Calculated properties

crystal; space group; system; functional; remark; result
hexagonal La2O3; -; substitutional antimony on the lanthanum site, in its lowest form at each charge; DD-r²SCAN; not checked against measurements; "(0/+2) CTL above the VBM 2.94 eV; pressure derivative of the (+2/0) level position above the valence-band maximum -4 meV/GPa; d(EC − ET)/dp, +2/0 level 7 meV/GPa"
TiN(111) covered by 2/3 ML O + 1/3 ML OH, both on the N sites that continue the bulk lattice; -; "surface Ti atom (bonded to 3 O, and to Cl of the adsorbate; 0.6 Å above the adsorbate-free surface's top heavy atom) beside adsorbed atomic Cl, coverage 1.08 per nm²"; r²SCAN ΔSCF on r²SCAN+rVV10 geometries; "its lab check passed, but had no case like this; an idealized termination; its calibration, in a metal, may not carry over; a bond of the surface opens"; binding energy Eb of the titanium 2p3/2 level with respect to the Fermi energy after calibration to one experimental line 455.71 eV
SiCl2 adsorbed on Si-terminated CoSi2(111); -; -; rev-vdW-DF2; this method missed its lab check; "surface binding energy of the adsorbate, Eb (negative if bound) -2.25 eV; formation energy w.r.t. HCl(g) + SiH4(g) + H2(g) -2.45 eV"
α-Al2O3; R-3c; zirconium–hydrogen defect pair (Zr_Al–H_i), charge 0, C3 symmetry, atom: the defect's H, with 1 Zr, 1 Al and 3 O as neighbours; DFT-r2SCAN; -; "ωE (stiffest axis, all other atoms clamped) 2292 1/cm; single-atom vibrational frequency along the axis of intermediate stiffness with all other atoms frozen 1175 1/cm; lowest principal Einstein frequency of the atom with the rest of the lattice held fixed 1171 1/cm"